First-principles data

Task: estimate the r2SCAN result for SrZnF4 (P21/c).
Answer: avg. Bader charge (Sr) 1.74 e, avg. Bader charge (Zn) 1.51 e and avg. Bader charge (F) -0.81 e

Q: What does r2SCAN+U shifted to the HSE06 gap give for Mg2MnTaO6 (P1)?
A: The RI at 589 nm (vibration direction 62° from a) is 2.01, the index of refraction at 589 nm for light polarized 15° from the c-axis is 2.16 and the RI at 589 nm (vibration direction 32° from a) is 2.18.

Task: estimate the r2SCAN shifted to the HSE06 gap result for LiPaPd2As2 (P-3m1).
Answer: theoretical absorption onset energy minus bandgap 0.28 eV, direct absorption edge (α = 10 μm⁻¹) 1.14 eV, linear absorption coefficient (direct transitions, 589 nm) 71 per μm and ideal solar cell efficiency for a 0.5 μm thick absorber with direct absorption only 20.0 %

Task: estimate the r2SCAN+rVV10 result for Cs3MnZr7Cl20 (R-3c).
Answer: shear modulus G 13.6 GPa, Young's modulus of elasticity 33.7 GPa, Poisson ratio (ν) 0.24, density 3.61 g cm⁻³, bulk modulus −V(∂P/∂V) 21.6 GPa and universal anisotropic index 0.22

Q: What does r2SCAN give for AcAgHg2F8 (I-4m2)?
A: The conduction-band effective mass parallel to the ab plane is 0.50 mₑ and the electron effective mass along [001] is 0.47 mₑ.

Q: What does r2SCAN give for TiRhBi (F-43m)?
A: The average Bader volume per Ti atom is 11.8 Å³, the average Bader volume per Rh atom is 22.4 Å³ and the average Bader volume per Bi atom is 26.3 Å³.

Task: estimate the r2SCAN result for TiTaInC (P-3m1).
Answer: real part of the dielectric constant at a wavelength of 633 nm 4.3 and optical dielectric constant (imaginary part, 633 nm) 18

Task: estimate the r2SCAN result for Y2Pt9Ge (P4/mmm).
Answer: σ_abs/V for a small spherical nanoparticle in water at λ = 400–700 nm 9.6 μm²/μm³ and σ_abs/V for a small spherical nanoparticle in water at λ = 700–1350 nm 4.1 μm²/μm³

Task: estimate the r2SCAN result for scheelite-type LuVO4 (I41/a).
Answer: stiffness coefficient c16 29.7 GPa

Q: What does r2SCAN give for Ta2CrAl3 (R-3m)?
A: The free-carrier plasma energy without interband screening is 2.56 eV, the lowest plasmon energy ħω_pl is 19.04 eV, the solar energy absorption of an opaque layer is 45 %, the luminous transmittance of a 10 nm thick film is 19 % and the average interband contribution to Im(ε) in the 800–2500 nm range is 35.

Task: estimate the r2SCAN result for Ti6RhC4 (Cmcm).
Answer: reflectivity at 450 nm 48 %, reflectivity at 550 nm 48 %, reflectivity at 633 nm 47 % and reflectivity at 650 nm 47 %

Task: estimate the r2SCAN result for La3Ir2 (R-3).
Answer: NN La–Ir separation 2.92 Å

Task: estimate the r2SCAN+rVV10 result for C11H15NO7S2V (P-1).
Answer: volume per atom 9.9 Å³/atom

Q: What does r2SCAN give for Sc5TaIr6 (Immm) (remark: metallic, and in good metals electrons carry most of the heat)?
A: The bulk/shear modulus ratio is 2.24, the longitudinal speed of sound is 4.82 km/s, the transverse sound velocity is 2.55 km/s, the Debye-averaged speed of sound is 2.85 km/s, the T_Debye is 332 K and the theoretical minimum κ_L is 0.85 W/(m·K).

Q: What does r2SCAN give for MgTi2Ni2 (P4/mbm)?
A: The formation energy from the elements is -0.30 eV/atom.

Q: What does r2SCAN+rVV10 give for PbAl2Cl8 (C2/c)?
A: The avg. Bader charge (Pb) is 1.37 e, the avg. Bader charge (Al) is 2.46 e and the avg. Bader charge (Cl) is -0.79 e.